DFT results

Formula	Symmetry	System	Method	Computed band gap [eV]	lab value
Hf3ZrS4Se4	P-3m1	on the lattice of Hf3TiS4Se4	r2SCAN-L	0.24	-
cubic Cs1 N2 Sb1	Fd-3m	at 1 gigapascals	HSE06	1.53	-
tetragonal C1 N1 V1 Zr1	P4mm	in the TiZrCN lattice	GGA-PBEsol	0.00	-
tetragonal Mg1 Pt9 Zr2	P4/mmm	(110) in-plane biaxial strain of +2%	HSE06	0.00	-
wurtz-stannite Cu2ZnGeSe4	-	-	HSE06	0.98	Cu2ZnGeSe4 (phase not stated): band gap 1.63 eV (direct)
tetragonal Cu1 Mg1 S1 Te1	P4/mmm	at 4.5 gigapascals	HSE12s	0.00	-
tetragonal As1 Ga1 O3	P4mm	-	DD-RSH-CAM	2.18	-
tetragonal Al1 C1 Co2 Ru1	P4/mmm	-	optPBE-vdW	0.00	-